Computed values

At the rev-vdW-DF2 level, decomposition of adsorbed CH3CH(C)NCHCNC(CH)CH2 to adsorbed CH3CH(C)NCHCNCCH2 and adsorbed CH on the Ni(111) surface shows a transition-state C–C bond length for the bond being broken of 1.93 Å, a ν‡ (magnitude of the imaginary frequency, fixed slab) of 337 cm^-1, a net charge on the adsorbate at the saddle point (Bader partitioning) of -1.50 e and a zero-point energy contribution to the forward activation barrier of -0.04 eV.